Crystal & Symmetry & Case & Theory & Remark & Result \\
\hline
GaAs & F$\bar{4}$3m & V_Ga at the Ga core of the 90° Shockley partial dislocation, Burgers vector 1/6⟨112⟩, line along ⟨110⟩, glide plane (111), core structure: glide set, with the double-period reconstruction, one defect per 16.0 Å of line & dielectric-dependent r²SCAN hybrid on r²SCAN geometries & the same calculation in r2SCAN missed its lab check in Si; includes the potential of a charged line, which depends on the cell & segregation energy from the bulk (charge state -2) to the dislocation core (charge state +1), Fermi level at mid-gap, sign chosen so that positive means attraction 1.90 eV \\
SiC & P6$_{3}$mc & indium on the silicon sublattice at the Si core of a basal 30° Shockley partial, 4H polytype, Burgers vector 1/3⟨1-100⟩, line along ⟨11-20⟩, glide plane (0001), core structure: glide set, with its core atoms paired along the line, one defect per 12.3 Å of line & r²SCAN & this method missed its lab check in Si & segregation energy to the dislocation for charge state -1, sign chosen so that positive means attraction 0.76 eV; segregation energy to the dislocation for charge state 0, sign chosen so that positive means attraction 1.24 eV \\
Si & Fd$\bar{3}$m & vacant Si site at the perfect dislocation of pure screw character, Burgers vector 1/2⟨110⟩, line along ⟨110⟩, core structure: glide set, reconstructed with a double period, one defect per 15.4 Å of line & r²SCAN & this method missed its lab check; the clean core has a lower form & E$_{b}$ to the dislocation (E$_{b}$ > 0 attractive), E$_{F}$ − E$_{VBM}$ = 0.21 eV 2.45 eV; E$_{b}$ to the dislocation (E$_{b}$ > 0 attractive), E$_{F}$ − E$_{VBM}$ = 0.57 eV 2.44 eV \\